Computed values

r2SCAN+rVV10 gives the reaction O-AlBr2* + H → O-AlBr* + HBr (ligand's removal by a hydrogen atom; following O-H* + AlBr3 → O-AlBr2* + HBr; the grafted Al is bonded to one O and one OH of the surface) on α-cristobalite SiO2(101) with 4.9 single silanols per nm² (1.63 nm² cell) (remark: not checked against measurements) an E<sub>a</sub> (from the adsorbed state) of 0.71 eV, a transition state energy E<sub>TS</sub> referenced to the non-interacting reactants of 0.60 eV, a ΔE‡_rev (adsorbed products → TS) of 0.04 eV and an overall energy barrier including desorption (largest rise from any state to a subsequent one) of 1.00 eV. HSE06-D3(BJ)//r2SCAN+rVV10 gives the reaction Si-H* + BuPO3H2 → Si-O2P(OH)Bu* + H2 (BuPO3H2 = butylphosphonic acid) on Si(100)-(2×1) with two H per dimer, one on each dimer atom (A = 1.18 nm² per cell) (remark: r2SCAN+rVV10 missed its lab check on barriers) an E<sub>a</sub> from the adsorbed state of 0.91 eV and a ΔE<sub>TS</sub> (vs. separated reactants) of 0.11 eV.